Crystal & Symmetry & Theory & Heat of formation [eV atom⁻¹] \\
\hline
CsKLiGaF6 & F-43m & PBEsol & -2.8 \\
LiGaH₄ & I4̄2m & PBEsol & -0.1 \\
NiAs-type IrSb & - & r²SCAN & -0.2 \\
CaYSn₆ & Fm3̄m & r²SCAN & -0.4 \\